compound	functional	remark	result
the reaction BBB* → B2* + B* on Si-terminated PtSi(011) (axes b < a < c)	RPBE//rev-vdW-DF2	the surface itself rearranges	barrier height from the adsorbed reactant to the transition state 0.97 eV
elementary step CCN* + * → C2* + N* on Al3Ti(110) with Al termination	r2SCAN+rVV10//rev-vdW-DF2	the same calculation in rev-vdW-DF2 missed its lab check	barrier height from the adsorbed reactant to the transition state 1.76 eV
*HCN → *CN + *H over Ir(211)	r2SCAN+rVV10//rev-vdW-DF2	the same calculation in rev-vdW-DF2 missed its lab check	barrier height from the adsorbed reactant to the transition state 0.44 eV; energy of the activated complex relative to the reactant in the gas phase -1.83 eV
*CH3C(CH)O → *CH3C(C)O + *H over Co(0001)	RPBE//rev-vdW-DF2	-	barrier height from the adsorbed reactant to the transition state 0.64 eV